We ran r²SCAN+rVV10//rev-vdW-DF2 on N(CH3)3 adsorbed on Ni-terminated δ-Ni2Si(100) (axes b < a < c) (remark: the same calculation in rev-vdW-DF2 missed its lab check on binding energies) and found that its harmonic free energy of adsorption at 10 Pa (200 °C) is -0.41 eV, its harmonic free energy of adsorption at 10 Pa (300 °C) is -0.16 eV and its harmonic free energy of adsorption at 10 Pa (400 °C) is 0.09 eV.
When Mg on Ga's site next to interstitial F in wurtzite GaN [P63mc] (charge -2) is calculated with DFT-r2SCAN, the Bader charge of Ga (one atom 3.4 Å from the defect's centre) is 1.61 e, the Bader charge of Ga (one atom 3.5 Å from the defect's centre) is 1.61 e and the Bader charge of Ga (one atom 4.0 Å from the defect's centre) is 1.60 e.
When the breaking of the Si-N bond by NH2O⁻(aq) in SiN_x modeled as the cluster Si(OH)3-NHSiH3 (3 additional explicit water molecules, 1 M etchant, associative mechanism) is calculated with ωB97M-V/SMD//B3LYP-D4 (remark: this method missed its lab check; ωB97M-V's Si-N barriers are far below those from measured etch rates), the gas-phase electronic part of the Gibbs energy barrier at 25 °C is 60.9 kJ/mol, the continuum solvation part of the Gibbs energy barrier at 25 °C is -8.8 kJ/mol, the zero-point part of the Gibbs energy barrier at 25 °C is -5.5 kJ/mol, the thermal enthalpy part of the Gibbs energy barrier at 25 °C is -4.7 kJ/mol and the entropic (-TΔS) part of the Gibbs energy barrier at 25 °C is 12.5 kJ/mol.
When a Ga atom (neighbours O at 1.82, 1.88 and 1.88 Å; nearest metal Zn at 2.84 Å; 1.64 Å from the defect) with the most spin in its sphere at an O vacancy (charge +1; the missing O was bonded to 1 Ga and 3 Zn; nearest metals Ga at 1.6 Å, Zn at 2.0 Å, Zn at 2.7 Å, Zn at 2.8 Å and Ga at 3.6 Å) in amorphous InGaZnO4 is calculated with LAK on r²SCAN geometries (remark: not checked against measurements; a learned potential made the glass; the isotropic part lacks core polarization; this form is never the stable one in HSE06), the isotropic ⁶⁹Ga hyperfine coupling is 2057 MHz, the principal ⁶⁹Ga hyperfine value (smallest in size) is 1972 MHz, the principal ⁶⁹Ga hyperfine value (middle in size) is 1974 MHz and the principal ⁶⁹Ga hyperfine value (largest in size) is 2225 MHz.